Calculated properties

Calculations on ZrW2MoN4 (P2/m) with PET-OMAD-S (machine-learned potential) yield a lowest ω_opt(Γ) (< 0 if imaginary) of -180.3 cm^-1. With r2SCAN meta-GGA, we obtain for LaRhGe3 (I4mm) (+3% biaxial strain in (110), no Poisson relaxation) a mean NN distance of 2.619 angstrom, a min. La–1NN distance of 3.223 angstrom and a d_max from La to its first coordination shell of 3.659 angstrom.